At the GGA-PBEsol level, ScZn$_{2}$SbO$_{6}$ [R3] shows a computed smallest direct gap of 2.594 eV. At the GGA-PBEsol level, Sc$_{2}$TiIr$_{3}$ [P2/m] shows a density of states within about 0.4 eV of the Fermi level of 0.562 states/eV per atom and a highest zone-centre vibration of the computed cell of 302.2 cm⁻¹. At the HISS level, In$_{3}$AlAs$_{3}$P [Pmm2] shows a computed band gap of 1.52 eV. At the HSE06 hybrid DFT level, hexagonal CdSe (uniaxial strain ∥ [11-20]: +1.5%) shows a computed smallest direct gap of 1.533 eV. As measured, CdSe (P63mc) has a band gap of 1.75 eV (n-type).